First-principles data

With RPBE, we obtain for the CsCl-type IrAl(110) / 4 atomic planes of hcp Ru(0001) / CsCl-type IrAl(110) junction (listed from the bottom up, matched at 5:10:5 surface cells, strained by up to 3.2%, close-packed rows parallel) (remark: the same calculation in r2SCAN missed its lab check; an idealized interface) a work of adhesion of the interface between Ru and the upper IrAl of 3.44 J/m2. Calculations on orthorhombic Pca2_1 ZrO2:Ce with Ce on 6.25% of cation sites and the dopants put into adjacent cation planes in turn, the planes normal to the polar phase's c axis (stress-free, Zr30Ce2O64 cell, single domain, axis 1 the long one and 3 along the polarization as counted from fluorite) with r2SCAN+rVV10 (remark: not checked against measurements) yield a piezoelectric strain constant d33 of -3.2 pm/V, a piezoelectric strain constant d31 of -2.3 pm/V, a piezoelectric strain constant d32 of -3.3 pm/V, a piezoelectric strain constant d15 of -2.6 pm/V, a piezoelectric strain constant d24 of 8.6 pm/V and an effective piezoelectric coefficient d33,f of a clamped film along c of -5.07 pm/V. With DFT-r2SCAN, we obtain for a Co interstitial (Co_i) in c-Si (in its lowest form at each charge) a relaxation volume at charge +1, Fermi level at the top of the valence band of 2.8 Å³, a trace of the relaxation volume tensor for q = +1, E_F at the CBM of 0.0 Å³, a rate of change of the formation energy with equibiaxial tensile strain in (001), charge +1, Fermi level at the top of the valence band of -22 meV/% and a dE^f/dε under [110] uniaxial tension, charge state +1, E_F = E_V of -10 meV/%. Calculations on the surface reaction SiH4* + F* → SiH3* + HF* on the Si-terminated (111) surface of C54 TiSi2 with harmonic transition-state theory on r2SCAN+rVV10//rev-vdW-DF2 (remark: the same calculation in rev-vdW-DF2 missed its lab check on barriers; the barrier may be far too high, as the path may not begin at the reactant's lowest pose) yield a log10 of the reverse rate constant in s⁻¹ at 300 °C, per site at unit coverages of 5.9.